r2SCAN+rVV10 run on bilayer TaNi2Te3 finished: normal interface stiffness (Knn) = 54.7 GPa/nm, shear stiffness = 15.3 GPa/nm, vertical gap between the layers' outermost atomic centres = 3.131 Å